DFT results

Crystal, Symmetry, System, Method, Change in volume [%]
vanadium tungsten oxide VWO5, #107, under an applied pressure of 1.5 GPa, DFT (PBEsol), -1.075
ordered GaTe0.25Se0.75, #156, under an applied pressure of 3 GPa, PBE+D3(BJ), -7.442
PtCu intermetallic, #123, under an applied pressure of 12 GPa, DFT (PBEsol), -4.647
BiAsPI, P3m1, at 2 GPa, DFT (PBEsol), -3.997
palladium molybdenum telluride PdMoTe4, #164, under an applied pressure of 2 GPa, rev-vdW-DF2, -3.603
InGaAlN3, P3m1, at 3 GPa, DFT (PBE), -1.819
ordered Zr0.75Hf0.25O2, #166, under an applied pressure of 10 GPa, DFT (PBEsol), -3.519
Fe2IrNi5 intermetallic, #139, under an applied pressure of 4 GPa, DFT (PBE), -1.818